1. LaMg4Ag [#189]: DFT-r2SCAN worst-axis resistivity scaling figure of merit ρ_0 × λ 38.1 ×10⁻¹⁶ Ω m²
2. ScZr2Al6 [#191]: DFT-r2SCAN wavelength of the dip in R(λ) 520 nm, R_min at the reflectivity dip 46 %